First-principles data

Calculations on Au₇Co [I4/mmm, no. 139] with GGA-PBEsol yield a bulk modulus K of 171 GPa. Calculations on FeRb₂Se₂O₆ [R3̄m, no. 166] with MACE-MPA-0 (machine-learned potential) yield a bulk modulus K of 48 GPa. With DFT-LDA, we obtain for polonium [R3̄m, no. 166] (remark: doubtful) a bulk modulus K of 52 GPa. With MACE-MPA-0 (machine-learned potential), we obtain for Pd₃NbGe₂ [P6₃/mmc, no. 194] a bulk modulus K of 161 GPa.